DD-PBE0 on HSE06 geometries gives the N_C-Si_C associate in C (carbon) (space group Fd-3m) (charge 0, spin 1/2, about Cs symmetry, nucleus: C with 4 C at 1.48 to 1.55 Å, 1.48 Å from the atom with the most spin, mean of 2 alike) an isotropic HFCC for ¹³C of -24.2 MHz, a dipolar part of the ¹³C hyperfine interaction, (A∥ − A_iso)/2 of 1.06 MHz and a local spin population from Voronoi analysis of -0.001 electrons.

PBEsol on HSE06 geometries gives a pair made of vanadium at the Si position and a Si vacancy in 4H-silicon carbide (4H polytype, charge -1, spin 1, on the hexagonal site of Si and the quasi-cubic site of Si, about Cs symmetry, nucleus: C with 3 Si at 1.84 Å, with the most spin) an isotropic HFCC for ¹³C of 51.6 MHz, a dipolar part of the ¹³C hyperfine interaction, (A∥ − A_iso)/2 of 22.5 MHz and a local spin population from Voronoi analysis of 0.524 electrons.